Computed values

formula & space group & theory & bulk modulus [GPa] \\
\hline
LiSbF6 & No. 148 & r2SCAN & 18 \\